Calculated properties

## amorphous InZnO_x (In/Zn = 1/1), hydroxyl's O at an O vacancy holding two H (charge +2)
LAK ΔSCF on r2SCAN geometries results
remark: a learned potential made the glass; some sites aren't minima in HSE06
scatter (1σ) of the core-level O 1s binding-energy shift (over 4 sites): 0.27 eV

## electron-impact dissociative attachment of CF$_3$ gas forming CF$_2$ and F⁻
r2SCAN-D4//ωB97X-D3(BJ) results
remark: not checked against measurements
thermochemical threshold energy at 0 K: 0.69 eV

## Ru (No. 194), (3$\bar{1}$$\bar{2}$0) surface plane, vicinal, unreconstructed, terrace plane: (10$\bar{1}$0), terrace termination: short d$_{12}$, edge termination: lowest PBEsol energy, min. CN: 7 (Ru)
PBEsol results
remark: not checked against measurements
surface energy: 3.8 J/m2

## bare (100) face of TiN, reaction Ru(tmm)(CO)3 → Ru(tmm)(CO)2* + CO* (Ru(tmm)(CO)3 = tricarbonyl(trimethylenemethane)ruthenium) at a full inhibitor layer of pyridine (bound by pyridine → C5H4N* + ½ H2; 4.5 per nm²), A = 1.78 nm², P = 10 Pa
transition-state theory on rev-vdW-DF2//r2SCAN+rVV10 results
remark: not checked against measurements; an unconfirmed saddle; its electronic state is in doubt; the top may be a constrained point on the way into the layer; with estimated vibrations
Arrhenius activation energy of the reaction from the adsorbed state (250 °C): 1.72 eV
log10 of the rate constant of the reaction from the adsorbed state in s⁻¹ (250 °C): -5.3
log10 of the reverse rate constant in s⁻¹ (250 °C): 7.7
log10 of the forward rate per site in s⁻¹, ignoring the reverse reaction (250 °C): -16.5